Simulation summary

* SiH(CH3)2(OH) + H2O → SiH(CH3)(OH)2 + CH4 (gas-phase protonolysis): r2SCAN-D4//ωB97X-D3(BJ) reaction enthalpy at 298 K -115.7 kJ/mol
* reaction Ir(MeCp)(chd)* → Ir(chd)* + (MeCp)* on Ir(211) precovered with 5.5 H per nm², 1.82 nm² cell, chd: 1,3-cyclohexadiene: optB88-vdW//rev-vdW-DF2 (remark: the same calculation in rev-vdW-DF2 missed its lab check on clean surfaces' barriers) energy of the transition state relative to the gas-phase reactant -3.19 eV
* α-Al2O3 (R-3c), Ge on Al's site next to N on O's site, charge +1, spin 1/2, about C1 symmetry, nucleus: Al with 5 O at 1.82 to 1.98 Å and 1 N at 2.05 Å, 2.05 Å from the atom with the most spin: DD-PBE0 on HSE06 geometries (remark: the isotropic part lacks core polarization) isotropic ²⁷Al hyperfine coupling a -4.62 MHz, axial ²⁷Al hyperfine coupling b (A∥ = a + 2b) 2.67 MHz
* amorphous In-Ga oxide (In:Ga = 1:2), O atom (of a hydroxyl; neighbours Ga at 2.02 Å (which has 6 O), In at 2.26 Å (5 O), In at 2.35 Å (7 O); H at 0.994 Å; 0.99 Å from the defect) at interstitial H (charge -1; as a hydroxyl; nearest metals Ga at 2.3 Å, Ga at 2.5 Å, In at 2.5 Å, Ga at 2.9 Å and In at 3.0 Å): r2SCAN ΔSCF (remark: a learned potential made the glass; metals trap two of the electrons, and in HSE06 such forms are almost never as stable as charge +1; includes a lasting rearrangement of the glass; without the cell's charged background, about 0.2 eV higher per unit of positive charge) core-level O 1s binding-energy shift (relative to its element's mean in the defect-free film) 0.90 eV
* monoclinic hafnium dioxide, Ba dopant on a Hf site next to a H interstitial, charge 0, spin 1/2, about C1 symmetry, nucleus: Hf with 8 O at 2.04 to 2.88 Å, 2.15 Å from the atom with the most spin: DD-PBE0 on HSE06 geometries (remark: this charge is never the stable one; the isotropic part lacks core polarization) isotropic ¹⁷⁷Hf hyperfine coupling a -9.72 MHz, axial ¹⁷⁷Hf hyperfine coupling b (A∥ = a + 2b) -0.51 MHz
* intermediate of the gas-phase ligand exchange NbH3Cp2 + Al(CH3)3 → NbH3(CH3)Cp + Al(CH3)2Cp, singlet, with both the old and the new bonds: ωB97X-D3(BJ) Al-C distance (bond that the reaction forms) 2.08 Å, Al-C Mayer bond order (bond that the reaction forms) 0.87
* gaseous SiMe(OMe)2, name: dimethoxo(methyl)silicon: binary-encounter-Bethe (BEB) theory on G0W0 levels//ωB97X-D3(BJ) (remark: this method missed its lab check) peak total electron-impact ionization cross section 15.9 Å²
* monoclinic zirconium oxide (P21/c), Cl dopant on an O site next to an Y dopant on a Zr site, charge -1, spin 1/2, on the O site with 3 Zr at a mean 2.09 Å, about C1 symmetry, nucleus: Y with 6 O at 2.16 to 2.35 Å and 1 Cl at 2.67 Å, part of the defect, 3.65 Å from the atom with the most spin: HSE06 net spin on the atom (in its Voronoi cell) 0.002 electrons, net d spin on the atom (in its PAW sphere) 0.002 electrons
* (2×2)-O/Ru(0001), 0.25 ML in hcp hollow sites, band of the rock of CH3 bonded to N (mixed with the antisymmetric N-C stretch of CH3 bonded to N; the lower in wavenumber of 2 such; 12 modes per cell) at the reacting site after the step Ti(NMe2)4 → Ti(NMe2)3* + NMe2*, 1.0 nm² cell: PBEsol (remark: not checked against measurements; the product may have lower forms) infrared intensity (per cell, field normal to the surface) 5.0 km/mol
* Al(CH3)2* on Al/Rh-terminated RhAl(110) precovered with 7.9 CH3/nm², 1.01 nm² cell: RPBE//rev-vdW-DF2 (remark: the same calculation in rev-vdW-DF2 missed its lab check on clean surfaces) formation energy (against Al(s), CH4(g) and H2(g)) 2.55 eV, change in adsorption energy from the clean surface (positive if weaker) 1.93 eV
* W(CH3)5F + HF → W(CH3)4F2 + CH4 (gas-phase protonolysis): PBE0-D3(BJ)//ωB97X-D3(BJ) (remark: the same calculation in ωB97M-V missed its lab check on transition metals' reaction enthalpies) reaction enthalpy at 298 K -150.6 kJ/mol
* HZO (Pc), La dopant on a Zr site next to a Ta dopant on a Hf site, polar orthorhombic phase, Hf and Zr in alternate (001) planes, charge -1, spin 1/2, about C1 symmetry, nucleus: Zr with 7 O at 2.04 to 2.26 Å, 3.45 Å from the atom with the most spin: r2SCAN on HSE06 geometries (remark: hardly checked against measurements for such a metal; the isotropic part is numerically unsure by about 3 MHz; the isotropic part lacks core polarization; in a test radical the isotropic part was over 25% off the all-electron value) isotropic ⁹¹Zr hyperfine coupling a -5.66 MHz